amorphous SiO2 with 4.1×10¹⁴ OH/cm², reaction O-H* + Mo(cht)(CO)3 → O-Mo(CO)3(cht·H)* (Mo(cht)(CO)3 = tricarbonyl(cycloheptatriene)molybdenum) at a full inhibitor layer of butylphosphonic acid (bound by BuPO3H2 + OH* → PC4H10O3* + H2O; 3.4 per nm²), 1.45 nm² cell, gas at 10 Pa by transition-state theory on HSE06-D3(BJ)//r2SCAN+rVV10 (remark: not checked against measurements; an unconfirmed saddle; one patch of a glass that a learned potential made; the product can fall back, so it assumes a further step that takes 1 s; the slab has a lower form; with estimated vibrations) -> log10(r_net / s⁻¹) per site at 150 °C, competing reactions neglected -31.4, log10(r_net / s⁻¹) per site at 250 °C, competing reactions neglected -28.1, log10(r_net / s⁻¹) per site at 350 °C, competing reactions neglected -25.9
an isolated pair of neutral Cs and Hf atoms, lowest electronic state found, head-on collision, by centre-of-mass energy by scalar-relativistic MP2 (remark: not checked against measurements; lacks spin-orbit coupling, which matters here; less sure, as one determinant describes the pair poorly) -> classical turning point at 3 eV 2.240 Å
(110) surface of molybdenum carrying 3.6 Cl per nm² on the terrace, etch step *MoCl + *Cl → MoCl2(g) (the Mo is an adatom, and takes Cl from the terrace), 1.12 nm² cell by rev-vdW-DF2//r2SCAN+rVV10 (remark: not checked against measurements; a lower path may exist; the open-shell product is less sure) -> effective activation energy E_a,eff (largest uphill climb from any state to a later one, desorption included) 5.92 eV
scission of AlBrI* into AlBr* and I* on γ-TiAl(110) terminated by Al by rev-vdW-DF2 (remark: this method puts whole depositions too far uphill) -> reaction energy with each species adsorbed separately 0.18 eV
Zr [P63/mmc, hexagonal], vacancy-mediated migration of Ti, on Zr's site, paired with a vacancy of Zr by r2SCAN meta-GGA -> μ(Ti) at the transition state 1.47 μ_B, transition-state relaxation volume -15.2 Å³, closest Ti-Zr contact in the saddle-point configuration 2.68 Å
amorphous Al2O3 with 7.2 OH per nm², C atom (bonded to N and 2 C; one of 2 alike) of intact adsorbed benzotriazole, coverage 0.90 per nm² by r2SCAN+rVV10 (remark: one small patch, and a learned potential made the glass; the surface is metastable, as it has a lower form) -> r(C-N) 1.37 Å, shortest C–C bond length 1.40 Å, upper end of the C–C bond-length range 1.41 Å, Δz above the uppermost heavy atom of the adsorbate-free surface 1.0 Å
aqueous cleavage of the Si-P bond of SiH2(OH)-PH2 (a cluster model of phosphorus-doped silicon) by F⁻, 3 further explicit waters, etchant at 1 mol/L, associative path by PBE0-D3(BJ)/SMD//B3LYP-D4 (remark: this method missed its lab check) -> relative Gibbs energy of the post-reaction complex (25 °C, separated reactants as zero) -27.3 kJ/mol
B substituting for Si at the coincidence interface of tetragonal WSi2(110) with Si-terminated 3C-SiC(111), most stable site, one solute atom per 0.71 nm², matched at 4:9 surface cells, rotated by 0.2°, SiC strained by -1.7% and -2.5% by r2SCAN meta-GGA (remark: an idealized interface, with no sites tried inside the SiC) -> r_min(B–Si) measured from the solute 2.02 Å, r_min(B–W) measured from the solute 2.27 Å, q_Bader of the B solute -1.29 e, magnetic moment of the B solute (Hirshfeld) 0.00 μ_B, Voronoi volume of the B solute 13.7 Å³
β-Si3N4 [P63/m, hexagonal], substitutional Mg impurity at the Si site (Mg_Si), net spin 1 μB at charge -1 and 0 μB at charge -2 by HSE06 hybrid DFT (remark: such values missed their lab check) -> reorganisation energy λ for q = -1, starting at the q = -2 equilibrium geometry 0.75 eV, Huang–Rhys factor on the q = -1 potential energy surface, starting from the q = -2 structure 9.9, effective mode energy in charge state -1, one-dimensional -1/-2 configuration coordinate 65 meV, reorganisation energy λ for q = -2, starting at the q = -1 equilibrium geometry 0.92 eV, Huang–Rhys factor on the q = -2 potential energy surface, starting from the q = -1 structure 11, effective mode energy in charge state -2, one-dimensional -1/-2 configuration coordinate 76 meV
the reaction SiH3CH2CHCH2* → CH2CHCH2* + SiH3* on Co/Si-terminated CoSi(100) by r2SCAN+rVV10//rev-vdW-DF2 (remark: the same calculation in rev-vdW-DF2 missed its lab check; it probably has a faster way to split; the slab's lower magnetic state isn't used) -> activation energy from the adsorbed reactant 1.16 eV, transition-state level on the energy profile, with the gas-phase reactant as zero -1.36 eV
aqueous [Zn(C2H7O7P2)(H2O)4]⁺, octahedral, singlet, ligand bound by 2 phosphoryl O, protonated at alcohol O and phosphoryl O ×3; ligand, in any protonation state: 1-hydroxyethane-1,1-diphosphonate by ωB97M-V/SMD//B3LYP-D4 with no outer waters -> lowest Wiberg bond order from Zn to the ligand's phosphoryl O 0.11, highest Wiberg bond order from Zn to the ligand's phosphoryl O 0.13, min. Zn–O(aqua) Wiberg bond order (WBO) 0.08, Zn–H₂O Wiberg bond order (highest value) 0.12
Ga and Y co-doped wurtzite AlN (8.33% and 8.33% of cation sites, respectively), stress-free, one quasi-random Al40Ga4Y4N48 cell by r2SCAN+rVV10 -> longitudinal wave velocity along the c axis at constant electric displacement 9.81 km s⁻¹
TaAs [I41md, tetragonal], suspended 1.28 nm diameter [110]-oriented nanowire, 36 atoms per repeat, as Ta18As18 by PBEsol on rescaled r2SCAN geometries (remark: partly reconstructed from the ideal cut) -> density of states at the Fermi level 0.587 states/(eV atom)
gaseous TaO(NH2)2, name: diamidooxotantalum by ωB97M-V without VV10//ωB97X-D3(BJ) -> dipole moment 4.32 D
initially bare Al(111), after adsorbing 10.9 F per nm², reaction F(g) → F(surface), 0.83 nm² cell by r2SCAN+rVV10 (remark: this method missed its lab check; a rebuilt layer, which a real surface needn't reach) -> coverage-averaged reaction energy, 0 → this coverage -5.52 eV
COH adsorption on Si-terminated MnP-type RhSi(011), axes ordered b < a < c by rev-vdW-DF2 -> sum of net atomic Bader charges over the adsorbate -0.61 e, work function change upon adsorption at one adsorbate per 1.58 nm² -0.17 eV, highest unscaled harmonic adsorbate frequency ω_max 3449 1/cm
monoclinic HfO2(-111) hydroxylated to 2.3 bridged and 2.3 terminal OH groups/nm², Zr atom (in Cl3Zr; bonded to 3 Cl, and to 3 O of the surface) of reacted ZrCl4 (split into Cl3Zr (on Hf and O) and Cl (on Hf)), coverage 0.76 per nm² by HSE06 ΔSCF on r2SCAN+rVV10 geometries (remark: not checked against measurements; other products may be lower; less sure for a transition metal in a compound) -> Zr 3d5/2 BE shift from Zr with 4 bonded Cl neighbors in ZrCl4 vapor -2.12 eV
LaIr2As2 [P4/nmm, tetragonal], r2SCAN structure by LAK + Boltzmann transport with a constant mean free path (remark: not checked against measurements) -> orbital contribution to the transverse MR ratio (3-axis avg., B·λ = 100 T·nm) 1.6 %, orbital contribution to the transverse MR ratio (3-axis avg., B·λ = 1000 T·nm) 32 %, ordinary (orbital) longitudinal magnetoresistance averaged over three axes at a field–mean-free-path product of 100 T nm 0.42 %, ordinary (orbital) longitudinal magnetoresistance averaged over three axes at a field–mean-free-path product of 1000 T nm 9.0 %
wurtzite Ga0.75Sc0.25N with Y on 16.7% of the cation sites, stress-free, one quasi-random Ga28Sc12Y8N48 cell by DFT (PBEsol) (remark: not checked against measurements) -> longitudinal wave velocity along the c axis at constant electric displacement 6.40 km s⁻¹
Si3H8(a) → SiH3SiH2SiH2(a) + H(a) on Si-terminated t-MoSi2(112) predosed to a coverage of 12.1 O atoms/nm², 1.24 nm² cell by r2SCAN+rVV10//rev-vdW-DF2 (remark: not checked against measurements; the surface itself rearranges; the layer has a lower arrangement that the search missed; may include a further rebuilding of the surface) -> reaction energy with each species adsorbed separately -0.43 eV
rutile TiO2, substitutional Mn impurity at the Ti site (Mn_Ti) by HSE06 hybrid DFT (remark: less sure for a partly filled d or f shell; a charge may not be stable; a lower state may be missing; the host's gap is unsure; this method missed its lab check) -> transition level ε(2+/3+) measured from the VBM 0.12 eV, transition level ε(2+/3+) measured down from the CBM 3.29 eV
Zr–N bond cleavage in Zr(OH)3-NHZr(OH)3 (a cluster model of the oxidized zirconium nitride surface) by F⁻ in aqueous solution, 3 further explicit waters, etchant at 1 mol/L, a path on which the metal first binds the new group by ωB97M-V/C-PCM//B3LYP-D4 (remark: this method missed its lab check; the metal has fewer neighbors than in many solids, so may react far more easily than its film; the metal may hold too few waters; ωB97M-V's barriers on metals are below measured ones; forms with a further bridge, which can be much lower, were left out) -> effective activation Gibbs energy at 25 °C (maximum rise above the lowest preceding minimum, reactants included) 66.8 kJ/mol, log₁₀(k_TST/s⁻¹) per bond (25 °C, [etchant] = 1 M) 1.1
epsilon-ZrH2 [I4/mmm], r2SCAN structure by HSE06 + Boltzmann transport with a constant mean free path (remark: the same calculation in r2SCAN missed its lab check) -> low-field ordinary Hall constant at 295 K for a field applied along the a direction (positive if hole-like) -1.47 ×10⁻¹⁰ m³/C, ordinary weak-field Hall coefficient at 295 K with the field along the c axis (negative for electron-like carriers) -9.42 ×10⁻¹⁰ m³/C, ordinary Hall coefficient R_0 in the weak-field limit at 295 K, averaged over directions (negative for electron-like carriers) -4.12 ×10⁻¹⁰ m³/C
second transition state in the aqueous cleavage of the Si-Si bond of Si(SiH3)F2-SiH3 (a cluster model of silicon) by OH⁻, 3 further explicit waters, etchant at 1 mol/L, associative path; at this point: Si-Si breaks by B3LYP-D4/C-PCM -> Si–Si distance to the leaving group 3.247 Å, imaginary frequency magnitude 96 1/cm
Si–C bond cleavage in the SiC or SiCO cluster model Si(OH)3-CH2SiH3 by F⁻ in aqueous solution, 3 further explicit waters, etchant at 1 mol/L, associative path by DLPNO-CCSD(T)/CBS//B3LYP-D4 plus ωB97M-V/SMD solvation (remark: this method missed its lab check) -> G(reactant complex) − G(separated reactants) at 25 °C 17.8 kJ/mol, relative Gibbs energy of the intermediate adduct (25 °C, separated reactants taken as zero) 43.3 kJ/mol, ΔG(isolated reactants → transition state 2) for Si–C cleavage accompanied by H transfer at 25 °C 136.8 kJ/mol, relative Gibbs energy of the post-reaction complex (25 °C, separated reactants as zero) -53.6 kJ/mol
Rh thermal ALD on Rh(111) with Rh(CH2CHCH2)(CO)2 as the precursor and O3 as the co-reactant, doses: 10 Pa for 2 s then 100 Pa for 10 s, with 5 s purges by a mean-field microkinetic model on rev-vdW-DF2 (worse than guessing on published processes) (remark: this model missed its lab check; depends on steps whose barriers are unknown; the model has no sink for the precursor's carbon, so any that stays limits growth; no sign that the precursor is stable; rests on which adsorbates are assumed to crowd each other; the precursor may go on decomposing, so the real window may end far lower; the film may be impure) -> T_max of the ALD window (temperature scan from 50 to 400 °C) 225 °C
gas-phase reaction BiMe3 → BiMe2 + Me by a collision-limit estimate on ωB97M-V//PBE0-D3(BJ) (remark: not checked against measurements) -> log10(k∞,max/s⁻¹) at 200 °C -5.2, log10(k∞,max/s⁻¹) at 300 °C -1.1, log10(k∞,max/s⁻¹) at 400 °C 1.7
gaseous NbI2⁺, triplet, cation of: niobium diiodide by B2GP-PLYP-D3(BJ)//ωB97X-D3(BJ) (remark: the singlet is spin-contaminated, so the true gap is probably about twice this) -> singlet energy relative to the triplet (without ZPE) 0.32 eV
the gas-phase ion-pair formation e⁻ + [NbCl5]2 → NbCl5⁺ + NbCl5⁻ + e⁻ by ωB97M-V//ωB97X-D3(BJ) (remark: not checked against measurements) -> 0 K thermochemical threshold energy 7.39 eV
bare NiAl(110) surface, surface Al atom (bonded to 6 Ni and 3 Al, and to Cl and P of the adsorbate; level with the adsorbate-free surface's top heavy atom) beside reacted PCl3 (split into P (on Al and Ni) and 3 × Cl (on Al and Ni)), coverage 1.08 per nm² by r2SCAN on r2SCAN+rVV10 geometries (remark: other products may be lower) -> ground-state Bader charge of Al 1.92 e, Bader charge of Al with the core hole (hole charge included) 0.48 e
reaction Hf(N(CH3)2)2(NH)* → Hf(HN(CH3)2)(N(CH3)2)N* on Hf/N-terminated HfN(100) by harmonic transition-state theory on r2SCAN+rVV10//rev-vdW-DF2 (remark: the same calculation in rev-vdW-DF2 missed its lab check on barriers; the program warned about an electronic state) -> log10 k_fwd (s⁻¹) at 200 °C -7.2, log10 k_fwd (s⁻¹) at 300 °C -3.5, log10 k_fwd (s⁻¹) at 400 °C -0.9, lg(k_rev/s⁻¹) at 300 °C 8.2
gaseous Ni(CO)3(PMe3), name: tricarbonyl(trimethylphosphine)nickel by r2SCAN-D4//ωB97X-D3(BJ) (remark: not checked against measurements; the double hybrid and the other functionals disagree) -> vertical ionization potential 7.70 eV, adiabatic ionization potential 7.46 eV